DFT results

## reaction Rh(EtCp)(cod)* → Rh(cyclo[CH2CH2CHCHCH2CHCHCH])(EtCp)* + H* on Rh(111) precovered with 5.7 NH per nm², 1.57 nm² cell, cod: 1,5-cyclooctadiene
rev-vdW-DF2 results
remark: this method missed its lab check on clean surfaces' barriers
activation energy (Ea) relative to the adsorbed reactant state: 1.11 eV

## reaction MoCp(CO)2(NO)* → MoCp(CO)(NO)* + CO* on Mo(110) precovered with 4.6 NH per nm², simulation cell of 1.75 nm² in the surface plane
r2SCAN+rVV10//rev-vdW-DF2 results
remark: the same calculation in rev-vdW-DF2 missed its lab check on clean surfaces' barriers; an adsorbed state may be short-lived
activation energy (Ea) relative to the adsorbed reactant state: 0.45 eV

## surface reaction CH2CH(CH)O_ads → CHCH(CH)O_ads + H_ads on single-crystal Ir(100)
rev-vdW-DF2 results
remark: this method missed its lab check
activation energy (Ea) relative to the adsorbed reactant state: 0.67 eV

## the reaction Ru(dmbd)(CO)3* → Ru(CH3C(CH)C(CH2)CH3)(CO)3* + H* on Ru(10-15) precovered with 5.9 CO per nm², 1.69 nm² cell, dmbd: 2,3-dimethylbutadiene
optB88-vdW//rev-vdW-DF2 results
remark: the same calculation in rev-vdW-DF2 missed its lab check on clean surfaces' barriers
activation energy (Ea) relative to the adsorbed reactant state: 0.74 eV

## the reaction CH3CHCH2* → CH3CHCH* + H* on Al/Ru-terminated RuAl(110)
r2SCAN+rVV10//rev-vdW-DF2 results
remark: the same calculation in rev-vdW-DF2 missed its lab check; the slab's lower magnetic state isn't used
activation energy (Ea) relative to the adsorbed reactant state: 0.25 eV
transition-state energy referenced to the vapor-phase reactant: -1.30 eV

## reaction Al(CH3)2Cl* → Al(CH3)Cl* + CH3* on the Al termination of θ-CuAl2(001) precovered by hfac at 2.2 per nm², 1.83 nm² cell, hfac: hexafluoroacetylacetonate
r2SCAN+rVV10//rev-vdW-DF2 results
remark: the same calculation in rev-vdW-DF2 missed its lab check on clean surfaces' barriers; the layer rearranges into a lower form than its reference; the layer has a lower arrangement that the search missed; counts from the reactant's rearranged layer; the top may be too high, as its layer is in a higher form than the reactant's; the search may have missed a lower arrangement of the layer
activation energy (Ea) relative to the adsorbed reactant state: 0.68 eV

## CH3OH(a) → CH2OH(a) + H(a) on the Al-terminated (10-11) face of Ni2Al3
optB88-vdW//rev-vdW-DF2 results
remark: the same calculation in rev-vdW-DF2 missed its lab check
activation energy (Ea) relative to the adsorbed reactant state: 1.43 eV
transition-state energy referenced to the vapor-phase reactant: 0.47 eV

## the reaction CH3CH(CH3)NCH* → CH3C(CH3)NCH* + H* on Al-terminated NiAl(100)
rev-vdW-DF2 results
remark: this method missed its lab check
activation energy (Ea) relative to the adsorbed reactant state: 1.02 eV